Computed values

perovskite SrZrO3 with 1 La for Sr and 1 K for Sr in 8 formula units, lowest arrangement found, stress-free, space group Pm, pseudocubic axes a ≤ b ≤ c by PBEsol on r2SCAN+rVV10 geometries (remark: not checked against measurements) => mean Z*_aa(Sr) 2.46 e, average Born effective charge of Sr along the b axis 2.46 e, average Born effective charge of Sr along the c axis 2.58 e, mean Z*_aa(La) 3.98 e, average Born effective charge of La along the b axis 4.25 e, average Born effective charge of La along the c axis 3.83 e
Ruddlesden-Popper Sr5Ti4O13 with 1 La for Sr and 1 Sc for Ti in 2 formula units, lowest arrangement found, stress-free, space group P1, the ideal Ruddlesden-Popper cell's axes a ≤ b by PBEsol on r2SCAN+rVV10 geometries (remark: not checked against measurements) => mean Z*_aa(Sr) 2.47 e, average Born effective charge of Sr along the b axis 2.46 e, average Born effective charge of Sr along the c axis 2.71 e, mean Z*_aa(La) 4.01 e, average Born effective charge of La along the b axis 4.26 e, average Born effective charge of La along the c axis 4.16 e